Within DFT (PBEsol), the point defect F_i in zincblende AlAs (charge state -1) is found to have an on-site force constant of F along the softest direction of 3.0 eV/Å², an intermediate principal on-site spring constant k_mid of fluorine of 5.0 eV/Å² and an on-site force constant of F along the stiffest direction of 5.5 eV/Å². F on Se's site in zinc-blende ZnSe (F-43m) (charge +1, F relaxed off the site) was studied in r2SCAN meta-GGA (remark: rough, as a distortion around the defect is nearly unstable), where its on-site force constant of F along the softest direction equals 1.4 eV/Å², its intermediate principal on-site spring constant k_mid of fluorine equals 3.1 eV/Å² and its on-site force constant of F along the stiffest direction equals 7.4 eV/Å².